| Crystal | Symmetry | Case | Functional | Remark | Result |
|---|---|---|---|---|---|
| ordered InP₀.₂₅Sb₀.₇₅ | P3m1, trigonal | biaxially strained by +1.6% in the (0001) plane | PET-OMAD-S (machine-learned potential) | - | energy relative to the unstrained cell 4.448 meV/atom; mean in-plane stress, positive in tension 1.355 GPa |
| Na3As-type Na₃Sb | - | - | GGA-PBEsol | without LO-TO splitting | highest zone-center phonon 204 cm⁻¹ |
| Na2TaNbO6 | Pmm2 | at 6 GPa | r²SCAN | - | lattice constant a 3.899 Å; lattice constant b 7.798 Å; lattice constant c 3.945 Å; density 5.755 g/cm³; mean distance to the nearest neighbour 2.048 Å; shortest distance from O to its first shell of neighbours 1.852 Å |
| TaSn | P6₃/mmc, hexagonal | - | GGA-PBEsol | without LO-TO splitting | highest zone-center phonon 199 cm⁻¹ |
| GaS | R3m | - | PET-OMAD-S (machine-learned potential) | doubtful: it includes the strain energy of another functional's geometry | energy relative to the P-6m2 structure 0.07 meV/atom |
| Ti₂CdSi | P4/mmm, tetragonal | - | PET-OMAD-S (machine-learned potential) | - | volume 15.9 Å³ per atom |
| ScAlP₂ | P3m1, trigonal | - | PET-OMat-S (machine-learned potential) | - | elastic constant C44 8.83 GPa; Poisson's ratio (Hill average) 0.396; longitudinal speed of sound in a polycrystal 6.070 km/s; transverse speed of sound in a polycrystal 2.519 km/s; elastic Debye temperature 296.1 K |
| InGaS₃ | R32, rhombohedral | +1.6% biaxial (0001) strain at constant perpendicular cell length | SevenNet-l3i5 (machine-learned potential) | - | energy relative to the unstrained cell 6.281 meV/atom; mean in-plane stress, positive in tension 2.885 GPa |
| SnGeSeTe | R3m, rhombohedral | - | optB88-vdW | doubtful | hole mass (harmonic mean over directions) 0.180 m_e |
| Sb₂O₂ClBr | - | 2D sheet, +2.4% in-plane uniaxial strain perpendicular to the shortest lattice vector | PET-OMat-S+D3(BJ) (machine-learned potential) | - | energy relative to the unstrained cell 1.414 meV/atom; uniaxial stress, positive in tension 0.711 N/m |
| CdCuS2 | P3m1 | - | AM05 | - | elastic constant C13 52.98 GPa; elastic constant C33 120.7 GPa; elastic constant C44 11.07 GPa; Poisson's ratio (Hill average) 0.396; longitudinal speed of sound in a polycrystal 4.234 km/s; transverse speed of sound in a polycrystal 1.758 km/s |
| HfTe₂ | P3̄m1, trigonal | - | HSE | - | calculated band gap 0.00 eV |